Simulation summary

r²SCAN run on GaMn7N2 (P4/mmm, no. 123) finished: Ga atomic magnetic moment μ(Ga) = -0.09 Bohr magnetons, N atomic magnetic moment μ(N) = -0.04 Bohr magnetons
r2SCAN+U+rVV10 run on Ni(UO2)2(PO4)2·12H2O (P-1, no. 2) finished: Ni atomic magnetic moment μ(Ni) = 1.74 Bohr magnetons
r2SCAN+rVV10 run on ULa3Na3Te8 (R-3m, no. 166) finished: U atomic magnetic moment μ(U) = 2.14 Bohr magnetons
r2SCAN+U run on Ce2Na3Cl8 (C2/m, no. 12) finished: Ce atomic magnetic moment μ(Ce) = 1.41 Bohr magnetons
r2SCAN+U run on V2MnAgO7 (C2, no. 5) finished: Mn atomic magnetic moment μ(Mn) = 3.36 Bohr magnetons, V atomic magnetic moment μ(V) = 0.07 Bohr magnetons
r2SCAN+U run on PuMnCa2O6 (R-3, no. 148) finished: Mn atomic magnetic moment μ(Mn) = 2.79 Bohr magnetons, Pu atomic magnetic moment μ(Pu) = 3.48 Bohr magnetons, O atomic magnetic moment μ(O) = -0.04 Bohr magnetons
r2SCAN+rVV10 run on Bi2Eu2Ba2O (I4/mmm, no. 139) finished: Eu atomic magnetic moment μ(Eu) = 6.69 Bohr magnetons, Bi atomic magnetic moment μ(Bi) = -0.06 Bohr magnetons, O atomic magnetic moment μ(O) = -0.08 Bohr magnetons
r²SCAN run on OsRhYb2O6 (C2/m, no. 12) finished: Yb atomic magnetic moment μ(Yb) = 0.56 Bohr magnetons, Os atomic magnetic moment μ(Os) = 0.91 Bohr magnetons
r2SCAN+U run on MnV(P2O7)2 (P1) finished: Mn atomic magnetic moment μ(Mn) = 3.36 Bohr magnetons, V atomic magnetic moment μ(V) = 0.04 Bohr magnetons
r²SCAN run on NpLiClF4 (C2/m, no. 12) finished: Np atomic magnetic moment μ(Np) = 2.53 Bohr magnetons
r2SCAN+U run on WInSr2O6 (P21/c, no. 14) finished: W atomic magnetic moment μ(W) = 0.44 Bohr magnetons
r2SCAN+U run on ReMnF6 (R-3, no. 148) finished: Mn atomic magnetic moment μ(Mn) = 4.26 Bohr magnetons, Re atomic magnetic moment μ(Re) = -1.47 Bohr magnetons, F atomic magnetic moment μ(F) = -0.05 Bohr magnetons
r²SCAN run on Eu2BN2Cl (R-3m, no. 166) finished: Eu atomic magnetic moment μ(Eu) = 6.69 Bohr magnetons, N atomic magnetic moment μ(N) = -0.03 Bohr magnetons
r²SCAN run on Ni4Co4Mn (I4/mmm, no. 139) finished: Mn atomic magnetic moment μ(Mn) = 3.49 Bohr magnetons, Co atomic magnetic moment μ(Co) = 1.97 Bohr magnetons, Ni atomic magnetic moment μ(Ni) = 0.75 Bohr magnetons
r2SCAN+rVV10 run on C12H10CuN12 (P-1) finished: Cu atomic magnetic moment μ(Cu) = 0.68 Bohr magnetons
r²SCAN run on Fe2NbTaB2 (Amm2, no. 38) finished: Ta atomic magnetic moment μ(Ta) = -0.14 Bohr magnetons, Nb atomic magnetic moment μ(Nb) = -0.18 Bohr magnetons
r²SCAN run on Pd4Yb3 (R-3, no. 148) finished: Yb atomic magnetic moment μ(Yb) = 0.40 Bohr magnetons
r²SCAN run on NbMgAc2O6 (P21/c, no. 14) finished: Nb atomic magnetic moment μ(Nb) = 0.43 Bohr magnetons
r2SCAN+rVV10 run on PuCdCsSe3 (Cmcm, no. 63) finished: Pu atomic magnetic moment μ(Pu) = 4.86 Bohr magnetons
r²SCAN run on SnIn2Sr5 (I4/mcm, no. 140) finished: In atomic magnetic moment μ(In) = 0.05 Bohr magnetons
r²SCAN run on Pd12Ni5Co (Cmmm, no. 65) finished: Co atomic magnetic moment μ(Co) = 2.34 Bohr magnetons
r²SCAN run on Na4ScNp3S8 (R-3m) finished: Sc atomic magnetic moment μ(Sc) = 0.07 Bohr magnetons, Np atomic magnetic moment μ(Np) = 3.62 Bohr magnetons
r²SCAN run on Al3Sc5Y (P63/mcm, no. 193) finished: Y atomic magnetic moment μ(Y) = 0.19 Bohr magnetons, Al atomic magnetic moment μ(Al) = -0.03 Bohr magnetons
r2SCAN+U run on Sr3CeTi4O12 (Pm) finished: Ce atomic magnetic moment μ(Ce) = 0.93 Bohr magnetons
r2SCAN+U run on Sr2NpMoO6 (P21/c) finished: Np atomic magnetic moment μ(Np) = 1.97 Bohr magnetons, Mo atomic magnetic moment μ(Mo) = 1.67 Bohr magnetons
r²SCAN run on PtFeMo3N (P213, no. 198) finished: Mo atomic magnetic moment μ(Mo) = -0.06 Bohr magnetons, Fe atomic magnetic moment μ(Fe) = 2.95 Bohr magnetons, Pt atomic magnetic moment μ(Pt) = 0.09 Bohr magnetons
r²SCAN run on Y8RhAu2 (C2/m) finished: Rh atomic magnetic moment μ(Rh) = 0.06 Bohr magnetons
r²SCAN run on α-W2GdKO8 finished: Gd atomic magnetic moment μ(Gd) = 6.88 Bohr magnetons
r2SCAN+U run on CrFeKF6 (C2/c, no. 15) finished: Fe atomic magnetic moment μ(Fe) = 3.50 Bohr magnetons, Cr atomic magnetic moment μ(Cr) = 2.41 Bohr magnetons
r2SCAN+U run on Cr3GaNa3O8 (R-3m, no. 166) finished: Cr atomic magnetic moment μ(Cr) = 2.27 Bohr magnetons
r²SCAN run on Pu3ULi4Se8 (R-3m, no. 166) finished: U atomic magnetic moment μ(U) = 2.52 Bohr magnetons, Pu atomic magnetic moment μ(Pu) = 4.87 Bohr magnetons
r2SCAN+rVV10 run on MgCe2Rb3S6 (C2/m, no. 12) finished: Ce atomic magnetic moment μ(Ce) = 0.56 Bohr magnetons